DFT results

Crystal; Symmetry; System; Theory; Result
Sc8As3Te4S; R-3m; -; vdW-DF3-opt2; density of states within about 0.4 eV of the Fermi level 0.498 states/eV per atom
CsRbH2Cl4; I422; (100) facet, 10.7 Å thin film; HSE06; ionization energy 7.70 eV
MgCdS2; Pmmn; (010) surface, 15.9 Å film; PET-OMat-S (machine-learned potential); surface energy 0.31 J/m²
scheelite-type strontium molybdate; I41/a; -; HISS; "calculated widest gap near the Fermi level 6.253 eV; calculated gap between filled and empty levels 6.253 eV"